Computed values

Formula  Space group  Functional  Formation energy [eV per atom]
CsLi2FeF6  No. 44  r2SCAN+U  -2.94